Calculated properties

perovskite SrTiO3 with 1 Mg for Ti and 2 Ta for Ti in 4 formula units, lowest arrangement found, stress-free, space group P-1, pseudocubic axes a ≤ b ≤ c by LDA (remark: not checked against measurements) → a-axis lattice constant 3.913 angstrom, b-axis length 3.918 angstrom, c-axis length 3.935 angstrom, volume per f.u. 60.32 Å3, mean interoctahedral B–X–B bond angle 164.2 degrees, max. cell-angle deviation from 90° 0.2 degrees
amorphous Al2O3 with 7.2 OH per nm², reaction BCl3 → BCl2* + Cl*, 1.11 nm² cell by HSE06-D3(BJ)//r²SCAN+rVV10 (remark: not checked against measurements; one patch of a glass that a learned potential made; other bonds change too; the slab has a lower form) → reaction energy to the adsorbed products, relative to the separated reactants -1.64 eV
gas-phase reaction cyclo[C(CH2CH3)(SiH3)CHCHCHCH] → cyclo[C(SiH3)CHCHCHCH] + C2H5 by a collision-limit estimate on PBE0-D3(BJ) with Lindemann falloff (remark: not checked against measurements) → log k upper limit (base 10, k in s⁻¹) at 300 °C and 100 Pa N2 -5.1
amorphous SiO2 with 4.1 OH per 100 Å² of surface, reaction O-H* + RuO4 → O-RuO3(OH)* at a full inhibitor layer of butylphosphonic acid (bound by BuPO3H2 + OH* → PC4H10O3* + H2O; 3.4 per nm²), less one molecule per cell,, 1.45 nm² cell by optB88-vdW//r²SCAN+rVV10 (remark: not checked against measurements; an unconfirmed saddle; one patch of a glass that a learned potential made; the slab has a lower form) → ΔE‡ relative to the separated reactants 0.65 eV, energy barrier with respect to the adsorbed state 1.43 eV, inhibitor-induced shift in transition-state energy (inhibited minus uninhibited surface, each at its best site) 0.11 eV
amorphous phase of TiO2, reaction Ti-O + H2O → Ti-OH + H-O of one molecule with one Ti-O bond, at one 1.77 Å bond picked as typical, with the attacked Ti bonded to 6 O, and the leaving O to 2 Ti at an angle of 155° to the bond, at the transition state by r²SCAN+rVV10 (remark: a learned potential made the glass; other bonds change too; the attacked bond doesn't fully break) → Bader charge on Ti at the site of attack 2.32 e, QTAIM charge of the leaving O atom -1.25 e, atoms-in-molecules (AIM) net charge of the molecule's oxygen -1.24 e, Bader charge of the transferred hydrogen 0.65 e
OH-covered monoclinic HfO2(-111) (2.3 terminal OH nm⁻², 2.3 bridging OH nm⁻²), band of the Hf-Cl stretch of Cl bonded to Hf (mixed with the skeletal bend at Hf bonded to three Cl and three O; skeletal bend at Hf bonded to Cl and six O; one mode per cell) at the reacting site before the step O-HfCl3* + H2O → O-HfCl2(OH)* + HCl (earlier: HfCl4 binds at O-H and loses Cl as HCl), 1.3 nm² cell by r²SCAN+rVV10 (remark: such values missed their lab check in r2SCAN+rVV10; less sure, as it couples to atoms that were held) → harmonic normal-mode frequency 360 cm^-1, harmonic frequency with H replaced by D 358 cm^-1
Hf0.5Zr0.5O2 with the monoclinic P21/c structure and 6.25% cationic substitution by Ti, clamped to the polar phase's (001) plane at 0% biaxial strain, in its own lowest orientation, one quasi-random Hf15Zr15Ti2O64 cell by PBEsol (remark: not checked against measurements) → energy relative to the polar o-phase (Pca2_1) film -53.6 meV per formula unit
gas-phase reaction [Y(iPr)3]2 → 2 Y(iPr)3 by a collision-limit estimate on ωB97M(2)//PBE0-D3(BJ) (remark: not checked against measurements) → log10 of an upper bound on the high-pressure rate constant in s⁻¹ at 200 °C -3.2, log10 of an upper bound on the high-pressure rate constant in s⁻¹ at 300 °C 0.9, log10 of an upper bound on the high-pressure rate constant in s⁻¹ at 400 °C 3.8
2-atom Pt cluster on the Pt(111) surface, unreacted with the surface by r²SCAN+rVV10 (remark: this method missed its lab check; the program warned about an electronic state) → energy of the heaped or upright form less the flat-lying form 2.32 eV
interstitial C at the asymmetric 64° grain boundary (8 -9 1 12)/(3 2 -5 -18) in hcp Ru, site ranked 21 of 106 from the most stable by a learned potential, 0.8 solute atoms per nm² by RPBE (remark: not checked against measurements) → segregation energy relative to the most stable bulk Ru site (negative = bound) -0.82 eV
gaseous CF3CN, name: trifluoroacetonitrile by ωB97M-V//ωB97X-D3(BJ) (remark: not checked against measurements) → vertical electron detachment energy of the anion 1.25 eV
Mg/O co-doped GaN (2.08% Mg on metal sites, 2.08% O on anion sites) constrained to the flat-layered hexagonal geometry, stress-free, one quasi-random Ga47MgN47O cell by HSE06 on r²SCAN+rVV10 geometries (remark: not checked against measurements) → valence band offset relative to the wurtzite phase (anion-aligned) 0.50 eV, lowest unoccupied level relative to that of the wurtzite phase, aligned at the anions 0.01 eV
amorphous WO3 with 4.1 OH per nm² (a model of tungsten's native oxide), reaction O-H* + Ru(EtCp)(NC4H4) → O-Ru(EtCp)* + pyrrole (Ru(EtCp)(NC4H4) = (ethylcyclopentadienyl)(pyrrolyl)ruthenium), 1.46 nm² cell, gas at 10 Pa by transition-state theory on rev-vdW-DF2//r²SCAN+rVV10 (remark: this method missed its lab check on sticking probabilities; one patch of a glass that a learned potential made) → Arrhenius activation energy of the reaction from the adsorbed state at 250 °C 0.48 eV, log k (base 10, k in s⁻¹) for the surface reaction from the adsorbed state at 250 °C 8.5, log10 of the backward rate constant (s⁻¹) at 250 °C 11.2, log10 of the reactive sticking coefficient at 250 °C -0.1
reaction 2 Ni(acac)2(g) + 8 Al(CH3)2Cl(g) → Ni2Al3(s) + 4 Al(acac)Cl2(g) + Al(CH3)3(g) + 13 CH3(g), acac: acetylacetonate by RPBE//rev-vdW-DF2 (remark: this method missed its lab check, putting depositions too far uphill) → electronic energy of reaction 11.20 eV, reaction free energy ΔG(T = 200 °C, pi = 1 bar for each gas) 5.65 eV, reaction free energy ΔG(T = 300 °C, pi = 1 bar for each gas) 4.71 eV, reaction free energy ΔG(T = 400 °C, pi = 1 bar for each gas) 3.79 eV
the gas-phase dissociative electron attachment e⁻ + Ir(EtCp)(CO) → Ir(CO)⁻ + EtCp by B2GP-PLYP-D3(BJ)//ωB97X-D3(BJ) (remark: not checked against measurements; a ground state's spin is unsure) → thermodynamic threshold energy at 0 K 1.84 eV
SiBr2Cl on the Si/Ti-terminated C54 TiSi2(131) surface (a < b < c setting) by rev-vdW-DF2 (remark: this method missed its lab check) → reaction energy of formation from gaseous HCl, SiH4, HBr and H2 -4.70 eV
Cl substituting for Cu at the coincidence interface of Al-terminated θ-CuAl2(001) with Ti(0001), one solute atom per 1.08 nm², matched at 3:15 surface cells, rotated by 15°, Ti strained by 0.1% and -3.6% by RPBE (remark: not checked against measurements; an idealized interface, with no sites tried inside the Ti; the partner has distorted; the interface was relaxed in a higher electronic state; the solute relaxes over 1 Å off that site) → solute binding energy at the most stable site relative to a substitutional site in bulk CuAl2, negative if bound -2.23 eV
clean AlN(11-20), neutral P atom on N's site, 1.07 nm² cell by r²SCAN+rVV10 (remark: charges from the smooth valence density) → Bader charge of the P atom (in the top atomic layer) -2.10 e, Bader charge of the P atom (in the second atomic layer) -2.24 e, Bader charge of the P atom (in the third atomic layer) -2.28 e, Bader charge of the P atom (in the fourth atomic layer) -2.27 e, Bader charge of the P atom (in the fifth atomic layer) -2.27 e
*SiCl3I → *SiCl2I + *Cl on TaSi2(10-12) (Si-terminated) by RPBE//rev-vdW-DF2 → TS energy vs. gas-phase reactant 0.95 eV
the reaction Al(CH3)3I* → Al(CH3)3* + I* on Cu(111) by harmonic transition-state theory on RPBE//rev-vdW-DF2 (remark: an adsorbate has partly split; only an estimate, as no saddle converged) → log10 kf(200 °C) in s⁻¹ 12.0, log10 kf(300 °C) in s⁻¹ 12.1, log10 kf(400 °C) in s⁻¹ 12.2
gaseous Ni(CO)2(NMe3)⁻, doublet, anion of: dicarbonyl(trimethylamine)nickel by ωB97X-D3(BJ) (remark: more diffuse functions might bind the anion more; the ion is at best metastable) → Hirshfeld charge on Ni -0.24 e, net charge on each carbonyl ligand from Hirshfeld population analysis -0.40 e, Hirshfeld charge on the trimethylamine ligand 0.04 e, Hirshfeld spin density on Ni 0.08, Hirshfeld spin population on each CO ligand 0.41, Hirshfeld spin population on the trimethylamine ligand 0.1
amorphous mixed oxide of indium, gallium and zinc in the atomic proportions 1:1:4, Zn atom (bonded to 4 O; 2.44 Å from the defect) at an O vacancy (charge +2; the missing O was bonded to 1 In and 3 Zn; nearest metals In at 2.0 Å, Zn at 2.4 Å, Zn at 2.4 Å, Zn at 2.5 Å and Zn at 3.1 Å) by r²SCAN (remark: such values missed their lab check; a learned potential made the glass) → C_Q (e²qQ/h) of ⁶⁷Zn 27.6 MHz, ηQ 0.19
gaseous PO(OMe), name: methoxooxophosphorus by ωB97X-D3(BJ) → zero-point energy 1.274 eV, lowest harmonic vibrational frequency 66 cm^-1, highest vibrational frequency in the harmonic approximation 3182 cm^-1
isolated neutral Ne–Hf atom pair, lowest electronic state found, positive if the Hf end is positive by scalar-relativistic r²SCAN → dipole moment with the atoms 1.2 Å apart -1.94 D, dipole moment with the atoms 1.3 Å apart -1.80 D, dipole moment with the atoms 1.4 Å apart -1.77 D, dipole moment with the atoms 1.5 Å apart -1.81 D, dipole moment with the atoms 1.6 Å apart -1.89 D, dipole moment with the atoms 1.8 Å apart -2.28 D